Simulation summary

Q: What does HSE06 give for CrTe5 (Cmcm)?
A: The net magnetic moment μ is 0.3 Bohr magnetons per atom.